Calculated properties

hexagonal Ga3Pd2RhY3 in P-62m by MACE-MPA-0 (machine-learned potential) -> Voigt–Reuss–Hill shear modulus 30.33 GPa, VRH Young's modulus 81.80 GPa, second-order elastic constant C11 138.4 GPa, second-order elastic constant C12 69.72 GPa, second-order elastic constant C13 82.05 GPa, second-order elastic constant C33 88.95 GPa
Os2B3 in P63/mmc, (10-10) surface, 5.1 Å film by r2SCAN meta-GGA (remark: doubtful) -> density of states N(E) averaged over approximately E_F ± 0.2 eV 0.420 states/eV per atom
monoclinic AgCdGaTe3 in Cm by r2SCAN+D3(BJ) -> heat of formation -0.4 eV per atom
rhombohedral F6NiRh in R-3, oxygen replacing fluorine (O_F), 4.17% O doping by r2SCAN meta-GGA (remark: doubtful: the run may have ended in a false, metastable or unconverged electronic or spin state) -> calculated widest band gap in the vicinity of the Fermi level 1.039 eV, calculated gap between the highest occupied and lowest unoccupied levels 0.205 eV
monoclinic Cu2S3Si in Cc, (010) slab, 5.5 Å thick film by HSEsol -> ionization potential 6.1 eV
hexagonal Ca2Ir3V in P6_3/mmc, molybdenum replacing vanadium (Mo_V), site fraction 1/6 by HSE06 hybrid DFT -> density of states N(E) averaged over approximately E_F ± 0.4 eV 0.469 states/eV per atom
rhombohedral GeN2Zn in R3m, (11-20) slab, 9.6 Å thick film by r2SCAN meta-GGA -> ionization potential 5.4 eV
orthorhombic Al5BaNiPt in Imm2 by r2SCAN+rVV10 -> calculated bandgap energy 0.0 eV